orthorhombic Si5CGe4 [Imm2]; PBEsol; heat of formation 0.1 eV/atom
Ti4H5 [P-42m], -1.5% biaxial strain in the (001) plane; PBEsol; volume 9 Å3/atom